Calculated properties

monoclinic ordered GeS0.5Se0.5 (#11) was studied in rVV10, where its mean spacing of the layers equals 5.495 Å. chalcopyrite AgGaTe2(110) (film thickness 8.9 Å) was studied in DFT (PBEsol), where its calculated band gap equals 1.23 eV. Experimentally, bulk AgGaTe2 (chalcopyrite, I-42d) has a band gap of 1.35 eV. Within HSE06@PBE, an isolated sheet of In3Se2S (remark: doubtful) is found to have an ionization energy of 6.43 eV. Within DFT (PBEsol), the (110) surface of zinc-blende InP (F-43m) (4.2 Å film) is found to have a surface energy of 0.58 J/m². Experiment gives it a surface energy of 0.86 J/m² (single crystal, (110) face, indentation bend fracture). Within PBEsol+D3, tetragonal LiO4I (#88) (remark: doubtful: it relaxed to a cell whose proportions differ from the given one's by over 8%) is found to have an electron effective mass of 0.42 electron masses. Within PET-OMat-S (machine-learned potential), trigonal TiTaAlC(10-10) (#164) (film thickness 8.0 Å) is found to have a surface energy of 2.62 J/m². Within DFT-LDA, 2H-AlN(10-10) (film thickness 10.8 Å) (remark: doubtful: it includes the strain energy of another functional's geometry) is found to have a surface energy of 2.62 J/m². Within DFT (PBE), the point defect Zr_{Ta} in cubic Laves phase TaCo2 (site fraction 1/8) is found to have a substitution energy of -0.15 eV. monoclinic Li2TaNbO6 (#5) was studied in revPBE (remark: doubtful), where its electron effective mass equals 5.77 electron masses. Within DFT-LDA, rhombohedral ScAlO3(11-20) (#161) (film thickness 10.1 Å) is found to have an ionization energy of 6.95 eV. Within DFT-LDA, cubic CuNiRh4S8 (#216) (remark: doubtful: the average over energy may be far from the value at the Fermi level itself, and can even change the other way) is found to have a density of states within about 0.4 eV of the Fermi level of 0.605 states/eV per atom. Within DFT (PBE), the point defect Ga_{Si} (site 2 of 2) in tetragonal ScSi2NbO8 (#119) (site fraction 1/6) is found to have a substitution energy of 5.36 eV.